Relaxed structures from a DFT study of Cr on Al's site in AlAs (F-43m)

They can include metastable forms and reference structures, such as a clean host or a free molecule. Learned potentials proposed many of the starting structures, and made any amorphous part.

A periodic cell (Al127As128Cr, charge +1, net moment 2 μB), relaxed in r2SCAN:
256
Lattice="-11.3574 11.3574 11.3574 11.3574 -11.3574 11.3574 11.3574 11.3574 -11.3574" pbc="T T T"
Al 11.331 8.51 -8.51
Al 8.51 11.331 -8.51
As 7.095 7.096 -7.096
As 12.777 7.105 -7.104
As 9.936 9.936 -7.087
As 7.104 12.778 -7.105
Al 5.675 5.675 -5.675
Al 11.35 5.68 -5.68
Al 8.51 8.511 -5.669
Al 5.68 11.351 -5.68
As 7.095 4.257 -4.257
As 12.776 4.263 -4.263
As 4.256 7.096 -4.257
As 9.936 7.097 -4.256
As 7.097 9.937 -4.256
As 4.263 12.777 -4.263
Al 5.68 2.836 -2.835
Al 11.356 2.841 -2.841
Al 17.026 2.846 -2.846
Al 2.835 5.681 -2.836
Al 8.516 5.676 -2.836
Al 14.193 5.682 -2.841
Al 5.675 8.516 -2.837
Al 11.356 8.517 -2.835
Al 2.841 11.357 -2.841
Al 8.517 11.356 -2.835
Al 5.681 14.194 -2.841
Al 2.846 17.027 -2.846
As 1.401 1.401 -1.401
As 7.102 1.42 -1.42
As 12.775 1.421 -1.421
As 18.444 1.421 -1.421
As 4.252 4.253 -1.42
As 9.938 4.259 -1.42
As 15.613 4.26 -1.421
As 1.419 7.103 -1.42
As 7.094 7.094 -1.419
As 12.776 7.098 -1.419
As 4.259 9.939 -1.42
As 9.936 9.936 -1.418
As 1.42 12.776 -1.421
As 7.098 12.777 -1.419
As 4.26 15.614 -1.42
As 1.42 18.445 -1.421
Cr -0.001 0 0
Al 5.69 0 0
Al 11.357 0 0
Al 17.023 0 0
Al 2.846 2.847 0.026
Al 8.521 2.84 0.001
Al 14.192 2.84 -0.001
Al 0 5.691 0
Al 5.677 5.677 0.006
Al 11.357 5.679 0
Al 2.84 8.522 0.001
Al 8.515 8.516 0.001
Al -0.001 11.357 0
Al 5.678 11.358 0
Al 2.84 14.193 -0.001
Al -0.001 17.024 0
As 1.401 -1.401 1.402
As 7.102 -1.419 1.42
As 12.775 -1.421 1.421
As 18.444 -1.421 1.421
As -1.402 1.401 1.401
As 4.269 1.421 1.421
As 9.939 1.421 1.421
As 15.611 1.42 1.42
As 1.42 4.27 1.421
As 7.101 4.261 1.421
As 12.776 4.259 1.42
As -1.42 7.103 1.42
As 4.26 7.101 1.421
As 9.937 7.098 1.419
As 1.42 9.939 1.421
As 7.098 9.938 1.419
As -1.422 12.775 1.421
As 4.259 12.776 1.42
As 1.419 15.612 1.42
As -1.422 18.445 1.421
Al 5.68 -2.836 2.836
Al 11.356 -2.841 2.842
Al 17.026 -2.847 2.846
Al 2.846 0.026 2.847
Al 8.521 0.001 2.84
Al 14.192 -0.001 2.84
Al 0.026 2.847 2.847
Al 5.688 2.847 2.847
Al 11.358 2.841 2.842
Al 17.033 2.835 2.836
Al -2.836 5.681 2.836
Al 2.846 5.688 2.846
Al 8.52 5.682 2.841
Al 14.198 5.675 2.837
Al 0.001 8.522 2.84
Al 5.681 8.521 2.841
Al 11.358 8.517 2.836
Al -2.842 11.356 2.842
Al 2.841 11.358 2.842
Al 8.516 11.359 2.836
Al -0.002 14.193 2.84
Al 5.675 14.199 2.837
Al -2.847 17.026 2.847
Al 2.835 17.034 2.836
As 7.095 -4.257 4.257
As 12.776 -4.263 4.263
As 4.252 -1.42 4.253
As 9.938 -1.42 4.259
As 15.613 -1.421 4.261
As 1.42 1.421 4.27
As 7.101 1.421 4.261
As 12.776 1.42 4.259
As -1.421 4.253 4.253
As 4.261 4.261 4.261
As 9.937 4.263 4.263
As 15.618 4.257 4.257
As -4.257 7.096 4.257
As 1.42 7.101 4.26
As 7.1 7.1 4.262
As 12.777 7.097 4.256
As -1.42 9.938 4.259
As 4.262 9.938 4.263
As 9.937 9.938 4.255
As -4.264 12.776 4.263
As 1.419 12.776 4.259
As 7.096 12.778 4.256
As -1.421 15.613 4.261
As 4.256 15.619 4.257
Al 5.675 -5.675 5.675
Al 11.35 -5.68 5.68
Al 2.835 -2.836 5.681
Al 8.515 -2.836 5.676
Al 14.193 -2.841 5.682
Al 0 0 5.691
Al 5.677 0.006 5.677
Al 11.357 0 5.679
Al -2.836 2.836 5.681
Al 2.846 2.846 5.688
Al 8.52 2.841 5.682
Al 14.198 2.837 5.676
Al -5.676 5.675 5.675
Al 0.006 5.677 5.677
Al 5.682 5.682 5.682
Al 11.363 5.68 5.68
Al -2.837 8.516 5.676
Al 2.841 8.521 5.682
Al 8.521 8.522 5.677
Al -5.681 11.351 5.68
Al -0.001 11.357 5.679
Al 5.68 11.364 5.68
Al -2.842 14.194 5.682
Al 2.836 14.199 5.676
As 7.095 -7.096 7.096
As 12.777 -7.105 7.105
As 4.256 -4.257 7.096
As 9.936 -4.256 7.097
As 1.419 -1.42 7.103
As 7.094 -1.419 7.095
As 12.777 -1.419 7.098
As -1.42 1.42 7.103
As 4.26 1.421 7.102
As 9.937 1.419 7.098
As -4.257 4.257 7.096
As 1.42 4.26 7.101
As 7.1 4.262 7.101
As 12.777 4.256 7.097
As -7.097 7.096 7.096
As -1.42 7.094 7.094
As 4.261 7.1 7.1
As 9.936 7.105 7.105
As -4.257 9.937 7.097
As 1.418 9.938 7.098
As 7.104 9.937 7.105
As -7.105 12.778 7.105
As -1.419 12.777 7.098
As 4.255 12.778 7.097
Al 11.331 -8.511 8.511
Al 8.51 -5.669 8.511
Al 5.675 -2.837 8.516
Al 11.356 -2.836 8.517
Al 2.84 0.001 8.522
Al 8.515 0.001 8.516
Al 0.001 2.84 8.522
Al 5.681 2.841 8.521
Al 11.358 2.836 8.517
Al -2.837 5.676 8.516
Al 2.841 5.682 8.521
Al 8.521 5.676 8.522
Al -5.67 8.511 8.511
Al 0 8.516 8.516
Al 5.676 8.522 8.522
Al 11.383 8.511 8.511
Al -8.511 11.331 8.511
Al -2.836 11.356 8.517
Al 2.835 11.358 8.517
Al 8.51 11.384 8.511
As 9.936 -7.088 9.937
As 7.096 -4.256 9.937
As 4.259 -1.42 9.939
As 9.936 -1.418 9.936
As 1.42 1.421 9.939
As 7.098 1.419 9.938
As -1.42 4.259 9.939
As 4.262 4.263 9.938
As 9.937 4.255 9.938
As -4.257 7.097 9.937
As 1.418 7.098 9.938
As 7.104 7.104 9.937
As -7.088 9.937 9.937
As -1.419 9.936 9.936
As 4.254 9.937 9.938
As 9.955 9.956 9.956
Al 8.51 -8.511 11.331
Al -8.511 8.511 11.331
Al 5.68 -5.68 11.351
Al 2.841 -2.842 11.357
Al 8.516 -2.836 11.356
Al -0.001 0 11.357
Al 5.678 0 11.358
Al -2.842 2.842 11.356
Al 2.841 2.841 11.359
Al 8.516 2.835 11.359
Al -5.681 5.68 11.351
Al -0.001 5.679 11.358
Al 5.68 5.68 11.364
Al -2.836 8.517 11.356
Al 2.835 8.517 11.359
Al 8.51 8.51 11.384
As 7.104 -7.105 12.778
As 4.262 -4.263 12.777
As 1.42 -1.421 12.776
As 7.098 -1.419 12.777
As -1.422 1.421 12.776
As 4.259 1.419 12.776
As -4.264 4.263 12.777
As 1.419 4.259 12.776
As 7.096 4.256 12.778
As -7.105 7.105 12.778
As -1.419 7.098 12.777
As 4.255 7.097 12.778
Al 5.681 -2.841 14.194
Al 2.84 -0.001 14.193
Al -0.002 2.84 14.193
Al 5.675 2.836 14.199
Al -2.842 5.682 14.194
Al 2.836 5.675 14.199
As 4.26 -1.421 15.614
As 1.419 1.42 15.612
As -1.421 4.261 15.614
As 4.256 4.257 15.619
Al 2.846 -2.847 17.027
Al -0.001 0 17.024
Al -2.847 2.847 17.027
Al 2.835 2.836 17.034
As 1.42 -1.421 18.445
As -1.422 1.421 18.445

A periodic cell (Al127As128Cr, net moment 3 μB), relaxed in r2SCAN:
256
Lattice="-11.3574 11.3574 11.3574 11.3574 -11.3574 11.3574 11.3574 11.3574 -11.3574" pbc="T T T"
As 9.867 12.736 -9.867
Al 11.343 8.543 -8.524
Al 8.458 11.351 -8.459
As 7.096 7.099 -7.096
As 12.771 7.114 -7.107
As 9.924 9.939 -7.083
As 7.057 12.783 -7.057
Al 5.678 5.678 -5.679
Al 11.356 5.687 -5.683
Al 8.512 8.515 -5.668
Al 5.652 11.354 -5.653
Al 11.353 11.357 -5.672
Al 8.51 14.197 -5.669
As 7.104 4.262 -4.262
As 12.776 4.264 -4.264
As 4.258 7.096 -4.258
As 9.938 7.098 -4.255
As 7.091 9.936 -4.25
As 4.241 12.78 -4.241
Al 11.357 2.841 -2.843
Al 17.034 2.838 -2.839
Al 2.839 5.675 -2.84
Al 8.52 5.678 -2.837
Al 14.195 5.68 -2.841
Al 5.674 8.515 -2.834
Al 11.357 8.519 -2.837
Al 2.828 11.355 -2.829
Al 8.514 11.357 -2.836
Al 5.674 14.199 -2.834
Al 2.839 17.041 -2.839
As 7.103 1.42 -1.422
As 18.45 1.418 -1.416
As 4.264 4.257 -1.424
As 9.939 4.258 -1.419
As 15.614 4.258 -1.421
As 1.417 7.089 -1.417
As 7.098 7.096 -1.418
As 12.777 7.098 -1.419
As 4.254 9.934 -1.415
As 9.936 9.938 -1.418
As 1.414 12.78 -1.414
As 7.094 12.777 -1.417
As 4.255 15.621 -1.417
As 1.421 18.463 -1.421
Al 11.357 0.002 0
Al 17.029 -0.001 0.004
Cr -0.001 0.112 0
Al 2.844 2.821 -0.018
Al 8.52 2.839 0.001
Al 14.194 2.839 -0.001
Al 19.87 2.821 0.018
Al -0.001 5.662 0
Al 5.679 5.675 0.001
Al 11.357 5.679 0
Al 17.034 5.675 -0.001
Al 2.836 8.511 0.002
Al 8.516 8.518 0.001
Al -0.001 11.355 0
Al 5.674 11.356 0.002
Al 2.836 14.2 0.002
Al -0.001 17.046 0
As 7.101 -1.418 1.42
As 12.775 -1.419 1.421
As 18.44 -1.418 1.433
As 4.263 1.418 1.416
As 9.938 1.42 1.423
As 15.611 1.42 1.422
As 1.412 4.229 1.413
As 7.1 4.258 1.422
As 12.775 4.258 1.42
As 18.45 4.257 1.425
As -1.418 7.089 1.418
As 4.254 7.089 1.422
As 9.937 7.098 1.419
As 15.616 7.096 1.418
As 1.42 9.934 1.42
As 7.094 9.935 1.42
As -1.415 12.78 1.415
As 4.256 12.778 1.42
As 9.934 12.778 1.419
As 1.418 15.623 1.419
As -1.422 18.463 1.422
As 1.387 21.325 1.388
Al 5.676 -2.836 2.837
Al 11.356 -2.84 2.841
Al 17.025 -2.843 2.845
Al 2.828 0.008 2.828
Al 8.519 -0.001 2.843
Al 14.193 0 2.843
Al -0.019 2.821 2.845
Al 5.68 2.838 2.839
Al 11.356 2.841 2.843
Al 17.026 2.839 2.847
Al -2.841 5.675 2.84
Al 2.832 5.661 2.833
Al 8.518 5.68 2.841
Al 14.194 5.678 2.838
Al 0.001 8.511 2.837
Al 5.675 8.513 2.84
Al 11.356 8.519 2.837
Al -2.83 11.355 2.829
Al 2.839 11.356 2.84
Al 8.514 11.357 2.838
Al 0.001 14.2 2.837
Al 5.675 14.2 2.839
Al -2.84 17.041 2.84
Al 2.835 17.048 2.836
As -4.242 12.78 4.242
As 7.095 -4.258 4.258
As 12.775 -4.261 4.259
As 4.25 -1.416 4.251
As 9.937 -1.422 4.263
As 15.607 -1.421 4.266
As 1.415 1.418 4.264
As 7.1 1.421 4.261
As 12.774 1.42 4.263
As -1.425 4.257 4.265
As 4.259 4.255 4.26
As 9.938 4.264 4.264
As 15.609 4.262 4.263
As -4.259 7.096 4.258
As 1.421 7.089 4.255
As 7.099 7.1 4.262
As 12.776 7.098 4.255
As -1.416 9.934 4.254
As 4.261 9.937 4.262
As 9.937 9.939 4.256
As 1.419 12.778 4.257
As 7.096 12.778 4.257
As -1.418 15.621 4.256
As 4.255 15.623 4.256
Al 5.678 -5.679 5.679
Al 2.836 -2.836 5.677
Al 8.517 -2.844 5.682
Al 14.191 -2.843 5.683
Al 5.675 0.002 5.676
Al 11.355 -0.001 5.683
Al 2.839 2.838 5.681
Al 8.518 2.843 5.682
Al 14.191 2.841 5.683
Al -5.679 5.678 5.679
Al 0.001 5.675 5.68
Al 5.678 5.679 5.679
Al 11.357 5.687 5.684
Al -2.835 8.515 5.675
Al 2.839 8.513 5.676
Al 8.52 8.522 5.681
Al -5.653 11.354 5.653
Al 0.001 11.356 5.675
Al 5.681 11.359 5.682
Al -2.835 14.198 5.675
Al 2.838 14.2 5.676
As 4.257 -4.258 7.096
As 9.935 -4.268 7.103
As 1.42 -1.418 7.102
As 7.095 -1.421 7.096
As 12.772 -1.423 7.103
As -1.423 1.42 7.104
As 4.261 1.421 7.101
As 9.937 1.421 7.101
As -4.263 4.262 7.105
As 1.421 4.258 7.101
As 7.101 4.266 7.102
As 12.774 4.264 7.102
As -7.097 7.099 7.097
As -1.418 7.096 7.098
As 4.261 7.1 7.1
As 9.943 7.114 7.107
As -4.251 9.936 7.092
As 1.419 9.935 7.095
As 7.106 9.942 7.107
As -7.058 12.783 7.058
As -1.417 12.777 7.095
As 4.257 12.778 7.096
As 7.097 15.613 7.098
Al 8.524 -5.697 8.525
Al 5.681 -2.844 8.518
Al 11.355 -2.847 8.521
Al 2.842 -0.001 8.52
Al 8.517 -0.001 8.518
Al 0 2.839 8.52
Al 5.681 2.843 8.519
Al 11.355 2.843 8.521
Al -2.838 5.678 8.52
Al 2.841 5.68 8.519
Al 8.521 5.69 8.522
Al -5.669 8.515 8.513
Al 0 8.518 8.517
Al 5.68 8.522 8.521
Al 11.37 8.543 8.525
Al -8.459 11.352 8.459
Al -2.836 11.357 8.515
Al 2.837 11.357 8.515
Al 8.529 11.366 8.529
Al -5.67 14.197 8.511
As 9.944 -7.128 9.945
As 7.102 -4.268 9.936
As 4.262 -1.422 9.938
As 9.937 -1.423 9.937
As 1.422 1.42 9.939
As 7.1 1.421 9.938
As -1.42 4.258 9.94
As 4.263 4.264 9.939
As 9.938 4.266 9.939
As -4.255 7.098 9.939
As 1.419 7.098 9.938
As 7.106 7.114 9.944
As -7.084 9.939 9.925
As -1.419 9.938 9.937
As 4.255 9.939 9.937
As -9.868 12.736 9.868
As 1.418 12.777 9.935
As 9.969 9.967 9.97
Al -8.525 8.543 11.344
Al 2.84 -2.84 11.357
Al 8.52 -2.847 11.356
Al -0.001 0.002 11.358
Al 5.682 -0.001 11.356
Al -2.844 2.841 11.358
Al 2.842 2.841 11.357
Al 8.52 2.843 11.356
Al -5.684 5.687 11.357
Al -0.001 5.679 11.358
Al 5.683 5.687 11.358
Al -2.838 8.519 11.358
Al 2.837 8.519 11.357
Al 8.524 8.543 11.371
Al -5.673 11.357 11.353
As 1.42 -1.419 12.776
As 7.103 -1.423 12.773
As 4.262 1.42 12.774
As -4.265 4.264 12.777
As 1.419 4.258 12.776
As 7.101 4.263 12.775
As -7.108 7.114 12.771
As -1.42 7.098 12.778
As 4.254 7.098 12.776
Al 5.682 -2.843 14.192
Al 2.842 0 14.193
Al -0.002 2.839 14.195
Al 5.682 2.841 14.192
Al -2.842 5.68 14.196
Al 2.837 5.678 14.195
As 4.265 -1.421 15.608
As 1.422 1.42 15.612
As -1.422 4.258 15.614
As 4.262 4.262 15.61
Al 2.844 -2.843 17.026
Al 0.004 -0.001 17.03
Al -2.84 2.838 17.035
Al 2.846 2.839 17.027
Al -0.002 5.675 17.035
As 1.432 -1.418 18.441
As -1.417 1.418 18.451
As 1.424 4.257 18.451
Al 0.017 2.821 19.871

A periodic cell (Al127As128Cr, charge -1, net moment 4 μB), relaxed in r2SCAN:
256
Lattice="-11.3574 11.3574 11.3574 11.3574 -11.3574 11.3574 11.3574 11.3574 -11.3574" pbc="T T T"
As 12.738 9.885 -9.884
Al 11.37 8.483 -8.483
Al 8.561 11.387 -8.523
As 7.105 7.099 -7.099
As 12.779 7.062 -7.061
As 9.942 9.931 -7.09
As 7.104 12.776 -7.092
Al 5.681 5.683 -5.682
Al 11.358 5.656 -5.656
Al 8.523 8.52 -5.677
Al 14.197 8.511 -5.675
Al 5.684 11.361 -5.679
As 7.093 4.258 -4.257
As 4.262 7.104 -4.263
As 9.936 7.092 -4.253
As 7.099 9.938 -4.256
As 12.776 9.935 -4.256
As 4.259 12.776 -4.258
As 12.781 4.241 -4.241
Al 5.663 2.841 -2.84
Al 11.356 2.828 -2.828
Al 17.065 2.826 -2.826
Al 8.514 5.676 -2.837
Al 14.204 5.669 -2.833
Al 5.679 8.52 -2.84
Al 11.359 8.513 -2.839
Al 8.52 11.358 -2.839
Al 5.677 14.197 -2.837
As 7.08 1.417 -1.416
As 12.783 1.414 -1.414
As 18.499 1.414 -1.414
As 4.252 4.265 -1.418
As 9.932 4.253 -1.416
As 15.63 4.251 -1.418
As 7.097 7.099 -1.418
As 12.779 7.092 -1.418
As 4.257 9.939 -1.419
As 9.939 9.936 -1.419
As 7.099 12.777 -1.418
As 4.257 15.614 -1.419
Cr -0.001 0 0
Al 5.643 0 0
Al 11.357 0 0
Al 17.071 0 0
Al 2.796 2.834 -0.029
Al 8.504 2.834 -0.001
Al 14.209 2.834 0.002
Al -0.001 5.677 0
Al 5.672 5.678 -0.004
Al 11.357 5.672 0
Al 2.836 8.518 -0.001
Al 8.518 8.517 0
Al 14.195 8.517 0.001
Al -0.001 11.357 0
Al 5.678 11.357 0
Al 2.836 14.197 0.001
Al -0.001 17.037 0
Al 5.672 17.036 0.004
Al 2.795 19.881 0.03
As 7.08 -1.417 1.417
As 12.783 -1.414 1.415
As 18.499 -1.414 1.414
As 4.215 1.414 1.414
As 9.93 1.414 1.415
As 15.634 1.417 1.417
As 1.415 4.267 1.427
As 7.083 4.251 1.419
As 12.781 4.253 1.417
As -1.42 7.101 1.423
As 4.257 7.101 1.42
As 9.935 7.092 1.418
As 1.417 9.938 1.422
As 7.099 9.938 1.419
As 12.775 9.936 1.42
As -1.418 12.777 1.422
As 4.257 12.776 1.42
As 1.419 15.614 1.423
As 7.097 15.616 1.418
As -1.416 18.448 1.427
As 4.252 18.45 1.419
As -1.382 1.473 1.474
Al 5.664 -2.841 2.841
Al 11.356 -2.828 2.828
Al 17.065 -2.826 2.826
Al 2.795 -0.03 2.834
Al 8.504 -0.001 2.834
Al 14.209 0.001 2.834
Al 5.649 2.826 2.826
Al 11.357 2.828 2.828
Al 17.05 2.841 2.841
Al -2.841 5.682 2.847
Al 2.833 5.68 2.837
Al 8.509 5.669 2.833
Al 14.2 5.676 2.837
Al -0.003 8.518 2.844
Al 5.677 8.517 2.837
Al 11.355 8.513 2.839
Al -2.839 11.358 2.841
Al 2.838 11.357 2.841
Al 8.52 11.356 2.84
Al 0.002 14.196 2.844
Al 5.679 14.195 2.84
Al -2.834 17.034 2.837
Al 2.839 17.032 2.847
Al -0.014 2.874 2.875
As 12.781 -4.241 4.241
As 9.933 4.241 4.241
As 7.093 -4.258 4.258
As 4.252 -1.418 4.265
As 9.932 -1.416 4.253
As 15.63 -1.418 4.252
As 1.415 1.427 4.267
As 7.083 1.418 4.252
As 12.781 1.416 4.253
As -1.423 4.296 4.296
As 4.252 4.259 4.259
As 15.62 4.258 4.258
As -4.263 7.104 4.264
As 1.421 7.105 4.266
As 7.095 7.094 4.253
As 12.778 7.092 4.253
As -1.423 9.939 4.266
As 4.259 9.939 4.258
As 9.937 9.935 4.257
As -4.261 12.776 4.259
As 1.421 12.776 4.266
As 7.099 12.777 4.256
As -1.422 15.61 4.266
As 4.262 15.61 4.264
Al 5.681 -5.682 5.683
Al 11.358 -5.656 5.656
Al 8.514 -2.837 5.676
Al 14.204 -2.833 5.67
Al 0 0 5.678
Al 5.672 -0.004 5.679
Al 11.357 0 5.672
Al -2.841 2.847 5.683
Al 2.833 2.837 5.681
Al 8.509 2.833 5.67
Al 14.2 2.837 5.676
Al -5.682 5.683 5.683
Al -0.002 5.701 5.702
Al 5.675 5.675 5.675
Al 11.356 5.656 5.656
Al -2.848 8.524 5.688
Al 2.842 8.521 5.682
Al 8.517 8.511 5.675
Al 14.191 8.52 5.677
Al -0.001 11.357 5.686
Al 5.684 11.353 5.679
Al -2.843 14.194 5.682
Al 2.847 14.191 5.688
As 7.105 -7.099 7.099
As 12.779 -7.061 7.062
As 4.262 -4.263 7.105
As 9.936 -4.253 7.092
As 7.097 -1.418 7.099
As 12.779 -1.418 7.092
As -1.42 1.422 7.101
As 4.257 1.419 7.102
As 9.935 1.418 7.092
As -4.263 4.263 7.105
As 1.421 4.265 7.105
As 7.095 4.253 7.094
As 12.778 4.253 7.092
As -1.424 7.116 7.116
As 4.263 7.1 7.1
As 9.935 7.062 7.062
As 15.609 7.099 7.099
As -4.274 9.939 7.106
As 1.424 9.941 7.105
As 7.104 9.939 7.093
As 12.772 9.931 7.091
As -1.425 12.774 7.105
As 4.273 12.776 7.106
Al 11.37 -8.483 8.483
Al 8.523 -5.677 8.521
Al 14.197 -5.675 8.511
Al 5.679 -2.84 8.52
Al 11.359 -2.839 8.513
Al 2.836 -0.001 8.518
Al 8.518 -0.001 8.517
Al 14.195 0.001 8.517
Al -0.003 2.844 8.519
Al 5.677 2.837 8.518
Al 11.355 2.839 8.513
Al -2.848 5.688 8.524
Al 2.842 5.682 8.521
Al 8.517 5.675 8.511
Al 14.191 5.677 8.521
Al -5.709 8.531 8.532
Al 0 8.529 8.529
Al 5.693 8.517 8.517
Al 11.343 8.483 8.483
Al 8.561 11.328 8.524
Al -2.853 11.359 8.524
Al 2.852 11.356 8.524
As 12.739 -9.884 9.885
As 9.941 -7.091 9.931
As 7.099 -4.256 9.938
As 12.776 -4.256 9.935
As 4.257 -1.42 9.939
As 9.939 -1.419 9.936
As 1.417 1.421 9.938
As 7.099 1.419 9.938
As 12.775 1.419 9.936
As -1.423 4.266 9.939
As 4.259 4.258 9.939
As 9.937 4.256 9.935
As -4.274 7.106 9.939
As 1.424 7.105 9.941
As 7.104 7.092 9.939
As 12.772 7.091 9.931
As -7.143 9.943 9.944
As -1.427 9.943 9.943
As 4.277 9.941 9.941
As 9.974 9.884 9.884
Al 8.561 8.523 11.328
Al 8.561 -8.524 11.387
Al 5.684 -5.679 11.362
Al 8.52 -2.839 11.359
Al -0.001 0 11.358
Al 5.678 0 11.358
Al -2.839 2.841 11.358
Al 2.838 2.841 11.357
Al 8.52 2.839 11.357
Al -0.001 5.685 11.358
Al 5.684 5.679 11.354
Al -2.853 8.523 11.359
Al 2.852 8.523 11.356
As 7.104 -7.093 12.776
As 4.259 -4.258 12.776
As 7.099 -1.419 12.777
As -1.418 1.421 12.777
As 4.257 1.42 12.776
As 1.421 4.266 12.776
As 7.099 4.256 12.777
As -1.425 7.105 12.774
As 4.273 7.106 12.776
Al 5.677 -2.837 14.198
Al 2.836 0.001 14.197
Al 0.002 2.844 14.197
Al 5.679 2.84 14.195
Al -2.843 5.682 14.194
Al 2.847 5.688 14.191
As 4.257 -1.419 15.614
As 1.419 1.422 15.614
As -1.422 4.265 15.611
As 4.262 4.263 15.611
Al -0.001 0 17.038
Al 5.672 0.004 17.037
Al -2.835 2.837 17.035
Al 2.839 2.847 17.033
As -1.416 1.427 18.448
As 4.252 1.418 18.45
Al 2.795 0.029 19.881
